DFT results

Calculations on rhombohedral Mg4PdAu2(0001) surface (R-3m) (21.9 Å thin film) with r²SCAN yield a surface energy per unit area of 0.87 J m⁻². Calculations on the neutral sulfur vacancy (V_S) in tetragonal FeNi2S4 (I4_1/amd) (supercell size: 28 atoms, reference: pure elements) with PBEsol yield a defect formation energy of 2.66 eV.